body-centered cubic gold was studied in PW91, where its Fermi-surface average of v_F equals 14.13 10⁵ m/s.

Within DFT (PBEsol), TiCrSb2 (P-3m1, No. 164) is found to have a Fermi-surface average of v_F of 2.309 10⁵ m/s and a maximum site-projected spin moment of 2.417 μB.

Within DFT-LDA, HfN (P63/mmc) (remark: doubtful) is found to have a Fermi-surface average of v_F of 5.085 10⁵ m/s.

In2NAs (R3m, No. 160) was studied in DFT (PBEsol) (remark: doubtful), where its Fermi-surface average of v_F equals 3.865 10⁵ m/s.